Simulation summary

## Ce(HPO3)2 (space group P-3m1)
HSE06 hybrid DFT results
computed bandgap energy: 3.24 eV

## K2AgIrCl6 (space group P-3m1)
r²SCAN+rVV10 results
formation energy per atom: -1.35 eV per atom

## Be3H4Cl2 (space group C2)
HSE06 hybrid DFT results
volume: 13.2 Å^3/atom

## LuGaTeO6 (space group P312)
r²SCANh results
magnetization M: 0.00 μB/atom